Calculated properties

At the r2SCAN + SOC level, CFeY2Zn (P4/mmm) shows an orbital moment μ_L of Fe for spins parallel to the a axis of 0.028 μ_B. According to r2SCAN + SOC, GeMnNb (I4/mmm) has an orbital moment μ_L of Mn for spins parallel to the c axis of 0.013 μ_B and an orbital moment μ_L of Mn for spins parallel to the a axis of 0.025 μ_B.